DFT results

Task: estimate the r2SCAN+rVV10 result for Sb2CNS3F11 (P-1).
Answer: saturation magnetic polarisation J$_s$ 0.040 T

Q: What does r2SCAN+rVV10 give for C$_{11}$H$_{15}$Cl$_6$NO$_3$ (P2$_1$, monoclinic)?
A: The energy spacing of the two uppermost valence bands is 0.06 eV.

Task: estimate the r2SCAN meta-GGA result for CuPd$_2$ (P6$_3$/mmc, hexagonal).
Answer: spectral reflectance R(λ) at 450 nm 58 %, spectral reflectance R(λ) at 550 nm 59 %, spectral reflectance R(λ) at 633 nm 62 % and spectral reflectance R(λ) at 650 nm 62 %

Task: estimate the r2SCAN+U result for Ag$_2$Mn$_3$P$_4$O$_{14}$ (P$\bar{1}$, triclinic).
Answer: Bader volume averaged over Ag sites 17.9 Å^3, Bader volume averaged over Mn sites 10.4 Å^3, Bader volume averaged over P sites 2.8 Å^3 and Bader volume averaged over O sites 14.0 Å^3

Task: estimate the r2SCAN meta-GGA result for RuMgLi$_2$O$_4$ (P2/m, monoclinic).
Answer: theoretical bandgap energy 0.56 eV

Task: estimate the r2SCAN meta-GGA result for Ag$_5$CuMg$_2$ (Pbam, orthorhombic).
Answer: Cu 3d PDOS per atom integrated over occupied states 9.8, centroid of the occupied Cu 3d PDOS (E$_F$ = 0) -2.69 eV, Ag 4d PDOS per atom integrated over occupied states 9.9 and centroid of the occupied Ag 4d PDOS (E$_F$ = 0) -5.22 eV

Q: What does r2SCAN meta-GGA give for Mn$_6$GeSi (P4/mmm, tetragonal)?
A: The Bader volume averaged over Mn sites is 12.1 Å^3, the Bader volume averaged over Ge sites is 17.5 Å^3 and the Bader volume averaged over Si sites is 16.1 Å^3.

Task: estimate the r2SCAN+rVV10 result for Ga$_2$Te$_2$BrCl (Cm, monoclinic).
Answer: size of the Cl NMR quadrupolar coupling C$_Q$ 36.7 MHz and highest zero-field quadrupole resonance frequency of the Cl nuclei 18.4 MHz